MACE-MPA-0 (machine-learned potential) predicts that Au₄Cu in I4/mmm, no. 139 has a minimum optical phonon frequency ω_min at the Γ point (imaginary modes negative) of 43.71 cm^-1.

r²SCAN predicts that a Cu-for-Be substitution (Cu_Be) in BaBePH in P3m1, no. 156 (site fraction 1/9) (remark: doubtful: the moment doesn't fit the electron count, so bands are partly filled on this k-mesh) has a net magnetic moment of the simulation cell (spin only) of 0.500 Bohr magnetons and a maximum local spin moment of 0.123 Bohr magnetons.